crystal & space group & functional & bulk modulus [GPa] \\
\hline
SnTi$_{2}$S$_{6}$ & #12 & rVV10 & 38 \\